DFT results

## Rb2LaIBr4 (space group R-3m)
HSEsol results
volume: 39.1 Å³ per atom

## CsGaSiS₄ (space group I222)
DFT-PBE results
volume: 32.7 Å³ per atom

## Ca2AuSb (space group Fm-3m), no spin
r2SCAN+rVV10 results
volume: 25.8 Å³ per atom

## CsLaRu2O7 (space group P4/mmm)
DFT-PBEsol results
volume: 14.5 Å³ per atom